First-principles data

compound	space group	method	remark	result
trigonal Hg2Mg4S3Se3	P3m1	SOGGA	-	elastic constant C13 38.80 GPa; elastic constant C33 79.95 GPa; elastic constant C44 13.02 GPa; Poisson's ratio (Voigt–Reuss–Hill average) 0.373; polycrystalline longitudinal elastic wave velocity vl 4.023 km s⁻¹; transverse elastic wave velocity in the polycrystal 1.811 km s⁻¹
tetragonal Cu2ZnI4	P-42m	DFT-PBEsol	-	elastic constant C13 22.94 GPa; elastic constant C33 37.98 GPa; elastic constant C44 20.24 GPa; Poisson's ratio (Voigt–Reuss–Hill average) 0.289; polycrystalline longitudinal elastic wave velocity vl 2.875 km s⁻¹; transverse elastic wave velocity in the polycrystal 1.567 km s⁻¹
CaHgCl2	R-3m	DFT-PBEsol	-	elastic constant C13 3.32 GPa; elastic constant C33 7.78 GPa; elastic constant C44 1.61 GPa; Poisson's ratio (Voigt–Reuss–Hill average) 0.271; polycrystalline longitudinal elastic wave velocity vl 1.887 km s⁻¹; transverse elastic wave velocity in the polycrystal 1.058 km s⁻¹
tetragonal ordered CoGa0.5Al0.5	P4/mmm	DFT-r2SCAN	-	elastic constant C13 154.0 GPa; elastic constant C33 294.8 GPa; elastic constant C44 146.8 GPa; Poisson's ratio (Voigt–Reuss–Hill average) 0.272; polycrystalline longitudinal elastic wave velocity vl 6.636 km s⁻¹; transverse elastic wave velocity in the polycrystal 3.716 km s⁻¹
tetragonal Rb2TeBr4I2	I4/m	HISS	-	elastic constant C13 5.96 GPa; elastic constant C33 14.96 GPa; elastic constant C44 4.18 GPa; Poisson's ratio (Voigt–Reuss–Hill average) 0.288; polycrystalline longitudinal elastic wave velocity vl 1.789 km s⁻¹; transverse elastic wave velocity in the polycrystal 0.976 km s⁻¹
tetragonal LiCd2GaS4	I-42m	DFT-PBEsol	-	elastic constant C13 45.77 GPa; elastic constant C33 66.08 GPa; elastic constant C44 29.24 GPa; Poisson's ratio (Voigt–Reuss–Hill average) 0.336; polycrystalline longitudinal elastic wave velocity vl 4.391 km s⁻¹; transverse elastic wave velocity in the polycrystal 2.185 km s⁻¹
tetragonal Zr3Ni	P4/mmm	DFT-HSE06	-	elastic constant C13 90.76 GPa; elastic constant C33 151.3 GPa; elastic constant C44 49.29 GPa; Poisson's ratio (Voigt–Reuss–Hill average) 0.328; polycrystalline longitudinal elastic wave velocity vl 4.992 km s⁻¹; transverse elastic wave velocity in the polycrystal 2.528 km s⁻¹
rhombohedral BaScPdCd	R3m	DFT-PBEsol	-	elastic constant C13 22.36 GPa; elastic constant C33 41.65 GPa; elastic constant C44 12.74 GPa; Poisson's ratio (Voigt–Reuss–Hill average) 0.308; polycrystalline longitudinal elastic wave velocity vl 3.203 km s⁻¹; transverse elastic wave velocity in the polycrystal 1.688 km s⁻¹
Ti2ZnPb	P4/mmm	HSEsol	-	elastic constant C13 83.86 GPa; elastic constant C33 188.5 GPa; elastic constant C44 98.68 GPa; Poisson's ratio (Voigt–Reuss–Hill average) 0.246; polycrystalline longitudinal elastic wave velocity vl 4.920 km s⁻¹; transverse elastic wave velocity in the polycrystal 2.856 km s⁻¹
rhombohedral CaNiSi2	R3m	DFT-PBEsol	-	elastic constant C13 45.85 GPa; elastic constant C33 107.7 GPa; elastic constant C44 41.53 GPa; intraband plasma frequency ωp (isotropic average) 4.021 eV; basal-plane Drude plasma energy ħω_p 4.424 eV; intraband plasma frequency ωp (E ∥ c) 3.060 eV
hexagonal SrCu2	P6/mmm	DFT-PBEsol	-	elastic constant C13 36.27 GPa; elastic constant C33 61.12 GPa; elastic constant C44 28.11 GPa; intraband plasma frequency ωp (isotropic average) 5.149 eV; basal-plane Drude plasma energy ħω_p 5.538 eV; intraband plasma frequency ωp (E ∥ c) 4.266 eV
Na3ReO4	I-42m	DFT (LDA)	-	elastic constant C13 33.79 GPa; elastic constant C33 47.12 GPa; elastic constant C44 17.06 GPa; Poisson's ratio (Voigt–Reuss–Hill average) 0.312; polycrystalline longitudinal elastic wave velocity vl 4.083 km s⁻¹; transverse elastic wave velocity in the polycrystal 2.133 km s⁻¹
tetragonal CoAl2	I4/mmm	DFT-r2SCAN	-	elastic constant C13 122.1 GPa; elastic constant C33 222.9 GPa; elastic constant C44 159.1 GPa; Poisson's ratio (Voigt–Reuss–Hill average) 0.298
K2GaH5	P4/mmm	N12	-	elastic constant C13 10.83 GPa; elastic constant C33 64.88 GPa; elastic constant C44 16.05 GPa; Poisson's ratio (Voigt–Reuss–Hill average) 0.206; polycrystalline longitudinal elastic wave velocity vl 4.561 km s⁻¹; transverse elastic wave velocity in the polycrystal 2.775 km s⁻¹
tetragonal ZrIr2Ga	I4/mmm	DFT-PBEsol	-	elastic constant C13 191.3 GPa; elastic constant C33 326.2 GPa; elastic constant C44 94.21 GPa; intraband plasma frequency ωp (isotropic average) 5.517 eV; basal-plane Drude plasma energy ħω_p 2.716 eV; intraband plasma frequency ωp (E ∥ c) 8.749 eV
trigonal KLiZnO2	P3m1	DFT-PBEsol	-	elastic constant C13 41.19 GPa; elastic constant C33 148.0 GPa; elastic constant C44 42.83 GPa; Poisson's ratio (Voigt–Reuss–Hill average) 0.254; polycrystalline longitudinal elastic wave velocity vl 5.956 km s⁻¹; transverse elastic wave velocity in the polycrystal 3.420 km s⁻¹
FeCo4Al3	P4/mmm	DFT-PBEsol	-	elastic constant C13 155.6 GPa; elastic constant C33 274.8 GPa; elastic constant C44 151.7 GPa; largest on-site spin moment 2.808 μ_B; Poisson's ratio (Voigt–Reuss–Hill average) 0.265; polycrystalline longitudinal elastic wave velocity vl 7.079 km s⁻¹
tetragonal Ga2AlP2As	I-4m2	DFT (LDA)	-	elastic constant C13 63.97 GPa; elastic constant C33 128.6 GPa; elastic constant C44 61.36 GPa; Poisson's ratio (Voigt–Reuss–Hill average) 0.265; Vickers hardness (empirical model) 7.259 GPa; polycrystalline longitudinal elastic wave velocity vl 6.102 km s⁻¹
tetragonal MgMnCo2	P4/mmm	DFT-HSE06	doubtful: it relaxed to a cell whose proportions differ from the given one's by over 8%	elastic constant C13 42.06 GPa; elastic constant C33 116.9 GPa; elastic constant C44 62.51 GPa; largest on-site spin moment 4.126 μ_B; Poisson's ratio (Voigt–Reuss–Hill average) 0.208; polycrystalline longitudinal elastic wave velocity vl 4.968 km s⁻¹
Sr2MgZn	P4mm	DFT-PBEsol	-	elastic constant C13 17.08 GPa; elastic constant C33 33.89 GPa; elastic constant C44 11.72 GPa; intraband plasma frequency ωp (isotropic average) 3.673 eV; basal-plane Drude plasma energy ħω_p 3.682 eV; intraband plasma frequency ωp (E ∥ c) 3.655 eV
rhombohedral BeCd4SSe4	R3m	DFT-HSE06	-	elastic constant C13 39.11 GPa; elastic constant C33 106.5 GPa; elastic constant C44 16.30 GPa; Poisson's ratio (Voigt–Reuss–Hill average) 0.357; polycrystalline longitudinal elastic wave velocity vl 3.881 km s⁻¹; transverse elastic wave velocity in the polycrystal 1.832 km s⁻¹
tetragonal CsHgF	P4/nmm	DFT-PBEsol	-	elastic constant C13 10.32 GPa; elastic constant C33 23.46 GPa; elastic constant C44 4.81 GPa; Poisson's ratio (Voigt–Reuss–Hill average) 0.322; polycrystalline longitudinal elastic wave velocity vl 2.033 km s⁻¹; transverse elastic wave velocity in the polycrystal 1.042 km s⁻¹
Sr3ZnN2O	P4/mmm	DFT (LDA)	-	elastic constant C13 44.52 GPa; elastic constant C33 215.4 GPa; elastic constant C44 31.73 GPa; Poisson's ratio (Voigt–Reuss–Hill average) 0.266; polycrystalline longitudinal elastic wave velocity vl 5.509 km s⁻¹; transverse elastic wave velocity in the polycrystal 3.113 km s⁻¹
tetragonal LaYAgZn	P4mm	DFT-PBEsol	-	elastic constant C13 54.58 GPa; elastic constant C33 77.97 GPa; elastic constant C44 32.82 GPa; intraband plasma frequency ωp (isotropic average) 3.541 eV; basal-plane Drude plasma energy ħω_p 3.592 eV; intraband plasma frequency ωp (E ∥ c) 3.437 eV
HfZrInAl	P4mm	DFT-HSE06	-	elastic constant C13 65.89 GPa; elastic constant C33 179.4 GPa; elastic constant C44 84.43 GPa; Poisson's ratio (Voigt–Reuss–Hill average) 0.253; polycrystalline longitudinal elastic wave velocity vl 4.772 km s⁻¹; transverse elastic wave velocity in the polycrystal 2.745 km s⁻¹
tetragonal RuCu	I4_1/amd	DFT-PBEsol	-	elastic constant C13 223.0 GPa; elastic constant C33 343.8 GPa; elastic constant C44 113.8 GPa; intraband plasma frequency ωp (isotropic average) 5.280 eV; basal-plane Drude plasma energy ħω_p 5.583 eV; intraband plasma frequency ωp (E ∥ c) 4.616 eV
Pt4NiAu	P4/mmm	DFT-PBEsol	-	elastic constant C13 216.8 GPa; elastic constant C33 288.8 GPa; elastic constant C44 80.50 GPa; largest on-site spin moment 0.686 μ_B; Poisson's ratio (Voigt–Reuss–Hill average) 0.376; polycrystalline longitudinal elastic wave velocity vl 4.172 km s⁻¹